First-principles data

According to PBEsol, Zr8Ga4BC3 [R-3m] has an atomic volume of 16.7 Å3/atom.

At the r2SCAN-L level, PtGeTe(010) surface [Pca21, No. 29] (12.6-Å-thick slab) shows a CBM depth below vacuum of 4.98 eV.